First-principles data

revTPSS run on C14 HfMn2 (P63/mmc) finished: site-resolved spin magnetic moment of Hf = 0.11 μ_B, site-resolved spin magnetic moment of Mn = 1.13 μ_B